{"compound": "ZnSiS3", "space_group": "R3c", "system": "+1% uniaxial strain along [0001]", "method": "PBE", "theoretical smallest direct gap [eV]": 0.352}
{"compound": "InCu7O4", "space_group": "C2/m", "system": "+2.25% biaxial strain in the (001) plane", "method": "PBE", "volume [Å³/atom]": 15.0}
{"compound": "B2 TiCo", "space_group": "Pm-3m", "system": "-2.25% uniaxial strain along [111]", "method": "PBE", "remark": "doubtful", "volume [Å³/atom]": 13.0}
{"compound": "S1 Se1 Sn1", "system": "2D form", "method": "HSE06", "ionization energy [eV]": 6.75}